DFT results

Crystal	Symmetry	System	Method	Remark	Result
CHC(C)O adsorbed on Mo(321)	-	-	optB88-vdW//rev-vdW-DF2	the same calculation in rev-vdW-DF2 missed its lab check	formation energy (against CH4(g), H2O(g) and H2(g)) 2.06 eV
Rh single atom + V_Se(top) in free-standing GaSe monolayer	-	-	rev-vdW-DF2 on r²SCAN+rVV10 geometries	not checked against measurements; leaving the opening costs more	barrier to pass through the sheet from its deepest site 3.59 eV
sixth transition state in the aqueous cleavage of the Si-N bond of Si(NH2)2F-NHSiH3 (a cluster model of silicon nitride) by HF2⁻ with NH4⁺	-	3 further explicit waters, etchant at 1 mol/L, its parts already together, associative path; at this point: Si-N breaks	ωB97M-V/SMD//B3LYP-D4	-	Si-N Wiberg bond order (bond to the leaving group) 0.07; intrinsic atomic orbital charge on the central Si 1.94 e; intrinsic atomic orbital charge on the leaving N -1.02 e
TaC	Fm-3m	B trapped at a vacancy of Ta, B next to 3 C	r²SCAN+rVV10 on rescaled r²SCAN geometries	not checked against measurements	binding energy of interstitial B to the vacancy (positive if they attract, without zero-point energy) 3.29 eV; binding energy of interstitial B to the vacancy (positive if they attract, with zero-point energy from r2SCAN) 3.31 eV
atomic Si adsorbed on Si-terminated tetragonal MoSi2(112) precovered with 16.9 Si per nm²	-	1.24 nm² cell	rev-vdW-DF2	the surface itself rearranges; the layer rearranges into a lower form than its reference	shortest bond from adsorbate Si to surface Si 2.38 Å
V_O near the a-HfO₂/a-Al₂O₃ interface	-	0.9 Å into the amorphous Al2O3 from interface 1, total charge +1, reaction: H in the O vacancy → the vacancy + H on a nearby anion	HSE06 + transition-state theory with a kT/h prefactor	one path at one site in one model; not checked against measurements	log10 of the zero-point-corrected forward rate per second (at 125 °C) -25.0; log10 of the zero-point-corrected forward rate per second (at 400 °C) -9.3
electron-induced breakup of a free Al(SiH₃) molecule into atomic aluminum, the SiH₃⁺ cation and 2 outgoing electrons	-	-	ωB97M-V//ωB97X-D3(BJ)	not checked against measurements	thermochemical threshold energy at 0 K 10.44 eV
low-density amorphous InGaZnO₄ (5.24 g/cm³)	-	Ga atom (bonded to 4 O; 3.70 Å from the defect) at an O vacancy holding one H (charge -1; as H on metal; the missing O was bonded to 1 In and 2 Zn; nearest metals Zn at 1.9 Å, In at 2.4 Å, Zn at 2.8 Å, Ga at 3.2 Å and Ga at 3.4 Å)	r2SCAN	not checked against measurements; a learned potential made the glass; metals trap two of the electrons, and in HSE06 such forms are almost never as stable as charge +1; without the cell's charged background, about 0.2 eV higher per unit of positive charge; with the core hole its sign may differ	initial-state Ga 1s binding-energy shift (relative to its element's mean in the defect-free film) 0.30 eV; initial-state Ga 1s binding-energy shift (relative to the same atom without the defect) -0.11 eV
the gas-phase reaction InCl2(NHMe) → InHCl2 + HN=CH2	-	-	ωB97M(2)//PBE0-D3(BJ)	not checked against measurements	activation enthalpy at 298 K (one step) 166.6 kJ/mol
gaseous WOBr	-	name: bromooxotungsten	ωB97M-V//ωB97X-D3(BJ)	-	change in the cation's energy on relaxing from the neutral's geometry -0.54 eV
HfO2/SiO2 on Si(110)	-	O atom (bonded to 2 Si at 1.62 to 1.65 Å with an angle of 139°; 3.3 Å from the defect's centre; 0.6 Å into the amorphous SiO2 from the Si/SiO2 interface at the channel's lower face) at a Si dangling bond (backed by three Si, a centre of the Pb family) (charge 0; spin moment 1 μB; 0.9 Å into the Si from the Si/SiO2 interface at the channel's lower face) in a stack	HSE06 ΔSCF	atoms' shifts narrowly missed their lab check; one small model of the interface; the mean of any spin-split line	core-level O 1s binding-energy shift (relative to the same atom without the defect) 0.02 eV
the Σ75 (7-51)[11-2] symmetric tilt grain boundary in diamond-cubic Ge	-	-	r2SCAN	-	shortest Ge-Ge distance 2.41 Å